Calculated properties

wurtzite GaN [P63mc], Mn_Ga-Cd_Ga associate, charge +1, spin 1, about Cs symmetry, nucleus: Ga with 4 N at 1.88 to 2.05 Å, 3.26 Å from the atom with the most spin, mean of 2 alike
functional: HSE06 hybrid DFT
⁶⁹Ga quadrupolar coupling constant C_Q: 29.0 MHz
η_EFG: 0.37
integrated spin magnetization in the atom's Voronoi volume: 0.007 electrons
s-projected spin magnetization within the atom's PAW sphere: 0.003 electrons
local p-channel spin population (PAW-sphere projection): 0.005 electrons
atomic d spin population ρ_d (PAW sphere): -0.001 electrons